- Lu4Mg3O9 (R32), (01-12) surface: r2SCAN surface formation energy 1.18 J/m2
- P4/mmm TiAl(110)/I4/m CsAgO(110): r2SCAN+rVV10 (remark: this method failed a lab check: work of separation) work of separation W_sep 1.94 J/m2
- In0.25Al0.625Ga0.125As0.25P0.75/In0.3125Ga0.6875As heterostructure on In0.5625Al0.4375P(001): HSE06+SOC conduction band offset ΔE_c (positive if lower in In0.25Al0.625Ga0.125As0.25P0.75) -0.387 eV, valence band offset ΔE_v (positive if lower in In0.3125Ga0.6875As) -0.693 eV, calculated energy gap of In0.25Al0.625Ga0.125As0.25P0.75 1.93 eV, calculated energy gap of In0.3125Ga0.6875As 0.849 eV
- Fe(110) in contact with Ta2C(0001): r2SCAN+rVV10 work of separation W_sep 5.42 J/m2, W_adh (upper limit 2 × metal surface energy) 5.42 J/m2, wetting angle 24.6 °, interlayer distance at the interface 2.23 Å
- TaPd2Te3 bilayer: r2SCAN+rVV10 (remark: this method failed a lab check: work of separation) ideal work of separation 0.378 J/m2
- Fm-3m Ir(111)/P63mc CdSe(10-10): r2SCAN+rVV10 shortest nearest-neighbour distance across the interface 2.49 Å, interface dipole Δ 0.794 eV
- P63/mmc PdTe(10-10)/Ia-3 La2O3(110): r2SCAN+rVV10 (remark: this method failed a lab check: work of separation) work of separation W_sep 0.820 J/m2
- Pnma TiSi(210)/P21/c TaON(100): r2SCAN+rVV10 (remark: this method failed a lab check: work of separation) work of separation W_sep 1.77 J/m2
- amorphous Al2Zr2O7 on GaN: dielectric-dependent PBE0 (remark: a learned potential made the glass) calculated band-gap energy of the gate insulator 6.33 eV
- Fd-3m LaNi2(111)/P-6m2 GaSe(0001): r2SCAN+rVV10 shortest nearest-neighbour distance across the interface 2.31 Å, interface dipole Δ -2.28 eV
- P21/c Bi2O3(10-1)/Cmc21 Cs2S3(010): r2SCAN+rVV10 work of separation W_sep 0.637 J/m2, shortest nearest-neighbour distance across the interface 2.83 Å, interface dipole Δ 1.14 eV
- Pnma Ni3B(011)/I-42m Cu2HgGeS4(110): r2SCAN+rVV10 (remark: this method failed a lab check: work of separation) work of separation W_sep 2.15 J/m2